Calculated properties

LDA predicts that ordered SrZr₀.₅Ti₀.₅O₃ (#87) (remark: doubtful: it includes the strain energy of another functional's geometry) has a formation energy of -3.64 eV/atom.

LDA gives a 2D sheet of NiBr₂ (#166) (3 layers thick) a largest spin moment on one atom of 1.344 μB.

MACE-MPA-0+D3(BJ) (machine-learned potential) gives In₆Se₅S (#8) a formation energy of -0.52 eV/atom.

r2SCAN predicts that a (100)-oriented slab of Cu₂Sb (~8 Å thick, outermost Cu replaced by Au) has a density of states within about 0.2 eV of the Fermi level of 0.306 states/eV per atom.

SevenNet-0 (machine-learned potential) gives a neutral Te vacancy (next to 3 Mo) in MoVS2Te2 (P3m1) (24-atom cell, from the pure elements) (remark: doubtful: it includes the strain energy of another functional's geometry) a formation energy of 1.46 eV.

r2SCAN gives zirconium at the hafnium position (Zr_Hf) (next to 6 N) in Hf₂NbCN₂ (#156) (1 out of 8) a lattice constant a of 3.206 Å, a lattice constant c of 7.797 Å, a mean distance from the doped site to its 6 nearest neighbours of 2.275 Å and a change in volume per atom of 0.363 %.

PBEsol0 predicts that the (001) surface of InScAl2O6 (P21/c) (7.7 Å film) has a calculated band gap of 3.52 eV.

SevenNet-l3i5 (machine-learned potential) gives nitrogen at the oxygen position (N_O) (site 1 of 4) in ordered Zr₀.₅Ti₀.₅O₂ (#12) (1 out of 24) a substitution energy of 4.71 eV.

r2SCAN+D3(BJ) gives a 2D sheet of gamma-GaSe (#160) (2 layers thick) an ionization potential of 5.76 eV. Measurements on GaSe (phase not stated) find an ionisation energy of 5.4 eV.

r2SCAN gives Zn substituting for In (site 4 of 4) in In4AlP3As2 (R3m) (6.25% Zn) (remark: doubtful) a net spin moment of the cell of 0.000 μB and a largest spin moment on one atom of 0.000 μB.

PBEsol predicts that ordered Na₀.₅Li₀.₅NbO₃ (#146) has a shear modulus (Hill average) of 56.65 GPa, a Young's modulus (Hill average) of 144.1 GPa, an energy of mixing from LiNbO3 and NaNbO3 in the R3c structure of 16.66 meV/atom, a Poisson's ratio (Hill average) of 0.272, a longitudinal speed of sound in a polycrystal of 6.292 km/s and a transverse speed of sound in a polycrystal of 3.523 km/s.

PBE+D3(BJ) predicts that a sheet of 1T-TaS2 (P-3m1) (1 layer) has a mean distance to the nearest neighbour of 2.471 Å, a height between the outermost atoms of 3.086 Å and a lattice constant a of 3.343 Å.

LDA predicts that WC-type NbN (P-6m2) has a lattice constant a of 2.919 Å, a lattice constant c of 2.840 Å, a density of 8.471 g/cm³, a mean distance to the nearest neighbour of 2.204 Å and a shortest distance between two atoms of 2.204 Å. Experiment gives NbN (P-6m2) a = 2.95 Å (WC type, Nb-rich limit of homogeneity range). Experiment gives NbN (fcc, Fm-3m) a density of 8.4 g/cm³ (298 K).

LAK predicts that YB₆ (#221) has a density of states within about 0.4 eV of the Fermi level of 0.116 states/eV per atom.

HSE06@PBE gives a neutral gallium-on-aluminum antisite (Ga_Al) (site 2 of 4) in GaAl₂P₂As (#1) (supercell size: 24 atoms) a calculated gap between filled and empty levels of 2.229 eV.

PBE predicts that the Pd₂Ni₃ (001) surface (#12) (slab thickness = 5.5 Å) has a surface energy of 1.81 J/m2.